Calculated properties

crystal, symmetry, case, measured, method, remark, result
(0001)-oriented intermetallic Mg3YZn3 surface, P63/m, 9.1 Å thin film, -, r2SCAN-L, -, work function φ 3.7 eV
(010)-oriented MgPb2SSe2 surface, Imm2, 8.8 Å thin film, -, DFT-PBEsol, -, computed band gap 0.7 eV
K2NaI3 (potassium sodium iodide), Immm, "(100) face, 4.8 Å thin film", -, PBEsol+D3(BJ), -, ionization energy 5.8 eV
intermetallic Mg3YCu3, P63/m, -, -, HISS, -, electronic density of states near the Fermi level (within about 0.4 eV) 0.361 states/eV per atom
(110)-oriented intermetallic YTi2Ru3 surface, P4/mmm, 6.6 Å thin film, -, DFT-PBEsol, -, work function φ 4.2 eV
intermetallic TiMnRuSn, F-43m, -, -, MACE-MPA-0 (machine-learned potential), -, formation energy -0.4 eV/atom
Ta2Mn3Ge, P63/mmc, -, -, DFT-r2SCAN, -, electronic density of states near the Fermi level (within about 0.4 eV) 0.765 states/eV per atom; spin polarization P close to the Fermi level 14.13 %; maximum local spin moment 1.853 μB
In3AlN3As, Pm, "neutral In-on-Al antisite, 32-atom supercell, referenced to the pure elements", -, r2SCAN+rVV10, -, formation energy 1.9 eV
TiSnPt2Se8 (titanium tin platinum selenide), Cm, -, -, DFT-r2SCAN, -, computed minimum direct energy gap 0.742 eV
intermetallic SrPt3Ga2, P6/mmm, "neutral Sr monovacancy, 36-atom supercell", -, r2SCAN+SOC, -, electronic density of states near the Fermi level (within about 0.4 eV) 0.306 states/eV per atom
Zn4STe3, I-42m, "(100) surface, 11.8 Å film", -, DFT-HSE06, -, computed band gap 1.7 eV
Zr3Ti4NiSi8 (zirconium titanium nickel silicide), Pm, "neutral Zr monovacancy (site 2 of 3), 32-atom supercell", -, OFR2, -, electronic density of states near the Fermi level (within about 0.4 eV) 0.507 states/eV per atom
scheelite-type SrCrO4, -, -, "SrCrO4 (monoclinic, P21/c): formation enthalpy = -1435 kJ/mol", DFT-HSE06, -, formation energy -2.2 eV/atom
LaAlSe3 (lanthanum aluminum selenide), C2/m, "substitutional As on the Se site (next to 2 Al), 1/18 substitution", -, DFT-HSE06, doubtful, computed largest gap near EF 0.956 eV
intermetallic Ru3Ir2, P-6m2, "substitutional Au on the Ir site (site 1 of 2), 6.25% Au doping", -, DFT-PBEsol, -, electronic density of states near the Fermi level (within about 0.4 eV) 0.902 states/eV per atom
InAl3AsSb3, Pm, "neutral Sb monovacancy (next to 2 Al and 2 In), 32-atom supercell", -, optB88-vdW, doubtful, net spin magnetization integrated over the cell 0.128 μB; maximum local spin moment 0.014 μB